DFT results

| Compound | Space group | Case | Method | Remark | Result |
|---|---|---|---|---|---|
| BaPb2Sn3O9 | P4/mmm | +3% uniaxial strain along [110] | SevenNet-l3i5 (machine-learned potential) | - | ΔE vs. the undeformed cell 7.917 meV/atom; uniaxial normal stress (compression negative) 5.895 GPa |
| Ta<sub>2</sub>O<sub>5</sub> | Pmmn, #59 | -2% biaxial strain parallel to (100) | GGA-PBEsol | - | ΔE vs. the undeformed cell 17.87 meV/atom; ⟨σ<sub>∥</sub>⟩ (tension positive) -10.21 GPa |
| ordered GaSe<sub>0.25</sub>S<sub>0.75</sub> | P3m1, #156 | -2.4% (0001) biaxial strain, out-of-plane dimension fixed | PBE+D3(BJ) | - | ΔE vs. the undeformed cell 11.94 meV/atom; ⟨σ<sub>∥</sub>⟩ (tension positive) -3.558 GPa |
| ScCoSi | Pnma | -0.75% uniaxial strain along [100] | MACE-MPA-0 (machine-learned potential) | - | ΔE vs. the undeformed cell 0.455 meV/atom; uniaxial normal stress (compression negative) -1.333 GPa |
| Ti5Nb5Ge6 | Amm2 | +2.4% uniaxial strain along [100] | CHGNet 0.3.0 (machine-learned potential) | - | ΔE vs. the undeformed cell 3.700 meV/atom; uniaxial normal stress (compression negative) 2.882 GPa |
| AlAs | - | +1% biaxial strain parallel to (111) | GFN1-xTB (tight binding) | - | ΔE vs. the undeformed cell 1.709 meV/atom; ⟨σ<sub>∥</sub>⟩ (tension positive) 1.246 GPa |
| ordered Hf<sub>0.5</sub>Zr<sub>0.5</sub> | P-6m2, #187 | -1.5% biaxial strain parallel to (0001) | r²SCAN | doubtful | ΔE vs. the undeformed cell 6.622 meV/atom |
| Li<sub>5</sub>AgO<sub>2</sub>S | P4/mmm, #123 | -0.75% uniaxial strain parallel to [100] | MACE-MPA-0 (machine-learned potential) | - | ΔE vs. the undeformed cell 0.199 meV/atom; uniaxial normal stress (compression negative) -0.611 GPa |